DFT results

Within r²SCAN+rVV10, the Au3 Bi4 Sm3 (321) surface (space group I-43d) (remark: may be polar) is found to have a surface formation energy of 1.09 J/m².
Within r²SCAN+rVV10, the Ag3 Bi1 Te4 (111) surface (space group I-42m) is found to have a surface formation energy of 0.30 J/m².
Within DFT (r2SCAN), the B3 Li1 N6 Sr4 (211) surface (space group Im-3m) is found to have a surface formation energy of 0.95 J/m².
Within DFT (r2SCAN), the Lu12 Mo1 O48 Y11 (110) surface (space group Cm) (remark: may be polar) is found to have a surface formation energy of 1.01 J/m².
The (20-1) surface of Ga8Nb7SbO32 (space group Cm) was studied in DFT (r2SCAN), where its surface formation energy equals 0.76 J/m².
Within r²SCAN+rVV10, the In31 Mo1 S32 Te16 (001) surface (space group Cm) is found to have a surface formation energy of 0.51 J/m².
Within DFT (r2SCAN), the C1 O3 Zr8 (20-3) surface (space group C2/m) is found to have a surface formation energy of 1.63 J/m².
the O6 Sc3 Ti1 (11-20) surface (space group R-3) was studied in r²SCAN+rVV10, where its surface formation energy equals 1.53 J/m².
The (01-18) surface of Hf2ZrN2 (space group R-3m) was studied in DFT (r2SCAN), where its surface formation energy equals 2.12 J/m².
Within DFT (r2SCAN), the (001) surface of AgZn2AlS4 (space group I-42m) is found to have a surface formation energy of 0.63 J/m².
Within DFT (r2SCAN), the Cu2 Ge1 S2 Te1 (112) surface (space group Imm2) (remark: may be polar) is found to have a surface formation energy of 0.43 J/m².
the Cd2 Hf4 N1 (111) surface (space group Fd-3m) was studied in r²SCAN+rVV10, where its surface formation energy equals 1.82 J/m².
the Ba1 Ir1 O3 (010) surface (space group C2/c) was studied in DFT (r2SCAN), where its surface formation energy equals 0.81 J/m².
the inverse spinel NiFe2O4 (211) surface (space group Imma) was studied in r²SCAN+U (remark: may be polar), where its surface formation energy equals 1.64 J/m².
Within DFT (r2SCAN), the Mg2 O7 V2 (011) surface (space group C2/c) is found to have a surface formation energy of 0.69 J/m².
the In1 Ni2 Y2 (111) surface (space group Cmmm) (no spin) was studied in DFT (r2SCAN), where its surface formation energy equals 1.23 J/m².
Within r²SCAN+rVV10, the Hf1 Mg1 O3 (0001) surface (space group R-3) is found to have a surface formation energy of 1.26 J/m².
the ordered Hg0.75Zn0.25Te (001) surface (space group I-42m) (another cut) was studied in r²SCAN+rVV10, where its surface formation energy equals 0.58 J/m².
The (2-10) surface of Ca35PtN12Te18 (space group P1) was studied in r²SCAN+rVV10, where its surface formation energy equals 0.72 J/m².
Within DFT (PBEsol), the Ir2 Nd1 (331) surface (space group Fd-3m) is found to have a surface formation energy of 2.09 J/m².
Within DFT (r2SCAN), the Al1 Lu3 O6 (21-31) surface (space group R-3) is found to have a surface formation energy of 1.45 J/m².
the Ge1 La1 (150) surface (space group Cmcm) was studied in DFT (r2SCAN), where its surface formation energy equals 0.95 J/m².
Within DFT (r2SCAN), the (11-20) surface of LaMgCu2 (space group P63/mmc) is found to have a surface formation energy of 1.04 J/m².
Within DFT (r2SCAN), the Mo11 Os1 Si24 (101) surface (space group P1) is found to have a surface formation energy of 1.77 J/m².
Within DFT (PBEsol), the Ni5 S8 (111) surface (space group F-43m) (no spin) is found to have a surface formation energy of 0.65 J/m².
the Ga2 Zn1 Zr2 (301) surface (space group P4/mbm) was studied in DFT (r2SCAN), where its surface formation energy equals 1.70 J/m².
the Au1 Cu1 Te4 (010) surface (space group P2/c) was studied in r²SCAN+rVV10, where its surface formation energy equals 0.39 J/m².
Within r²SCAN+rVV10, the Rb1 S4 Tl1 (102) surface (space group P4/nbm) (remark: perhaps lowered by a distortion) is found to have a surface formation energy of 0.34 J/m².
Within DFT (r2SCAN), the Rh1 Si3 Th1 (100) surface (space group I4mm) is found to have a surface formation energy of 1.36 J/m².
Within DFT (r2SCAN), the Ba1 Hf7 Ir1 O16 (001) surface (space group P1) (remark: may be polar) is found to have a surface formation energy of 1.30 J/m².
Within r²SCAN+rVV10, the (0001) surface of Sr4Te3 (space group R-3m) is found to have a surface formation energy of 0.54 J/m².
Within DFT (r2SCAN), the tetragonal Nb5Ge3 (112) surface is found to have a surface formation energy of 2.02 J/m².